Simulation summary

Sc5InGaN7 (R3m), Ti_Sc (site 3 of 5), x_Ti = 20% by DFT (PBEsol) (remark: doubtful) -> total spin moment m_s of the cell 0.156 μB, maximum site-projected spin moment 0.085 μB
chalcopyrite GaAlAs2, (110) surface plane, 14.0 Å thick by HISS+SOC -> computed minimum direct band gap 2.269 eV
EuMgAl3 (F222) by DFT (PBEsol) -> longitudinal wave velocity of the polycrystalline aggregate 5.230 km/s, polycrystalline shear wave velocity 3.150 km/s, Debye temperature from elastic wave velocities 371.5 K
ScZr2Al (P4/mmm), Hf_Zr, x_Hf = 12.5% by rev-vdW-DF2 -> electronic DOS in a window of about ±0.4 eV centered on the Fermi energy 0.957 states/eV per atom
NaAsS2 (Cc), neutral As_Na, periodic cell with 32 atoms by r2SCAN meta-GGA -> mean outward relaxation of the nearest neighbours around the defect -0.090 Å, maximum change in position of a host atom 1.225 Å
Ba4Ag4ZnCoO4Se4 (Cmmm) by r2SCAN meta-GGA -> formation enthalpy -1.54 eV per atom
Sc3PdO (Cmcm) by SevenNet-l3i5 (machine-learned potential) -> bulk modulus B 119 GPa
AgCrO3F (C2/m) by r2SCAN+D3(BJ) -> computed minimum direct band gap 1.693 eV
Ba2CaYTe4 (P2/m), neutral V_Te (next to 3 Ba, 2 Ca and 1 Y), 32-atom supercell, referenced to the pure elements by rMS-RPBEl (remark: doubtful: it includes the strain energy of another functional's geometry) -> defect formation enthalpy ΔH_f 4.02 eV
ZrSe2I2 (C2/m), sheet, 1 layer by HSE06+D3 -> nearest-neighbor distance averaged over all atoms 2.652 Å, thickness between the outermost atoms 4.269 Å, a-axis lattice constant 7.317 Å, cell parameter along the b axis 12.75 Å
La2O (P4/mmm), (110) surface, 7.7 Å film by HSE06 hybrid DFT (remark: doubtful: it includes the strain energy of another functional's geometry) -> E_surf 0.62 J m-2
TiBrI2 (Amm2), Sn_Ti, sublattice concentration 1/8 by HSE06+D3(BJ) -> computed width of the largest electronic gap close to E_F 1.029 eV, computed gap between the highest occupied and lowest unoccupied levels 1.029 eV